Simulation summary

rev-vdW-DF2 run on HfO2(001) (monoclinic, clean surface), ordered monolayer of the amine C8H19N (R-NH2 → RNH2*, R = octyl), 3.79 molecules per nm², 1 per cell (remark: this kind of calculation missed its lab check; such tilts were far too large) finished: chain tilt angle from the surface normal = 50 degrees
rev-vdW-DF2 run on bare (0001) surface of α-Al2O3, ordered monolayer of the amine C8H19N (R-NH2 → RNH2*, R = octyl), 5.11 molecules per nm², 1 per cell (remark: this kind of calculation missed its lab check; such tilts were far too large) finished: chain tilt angle from the surface normal = 31 degrees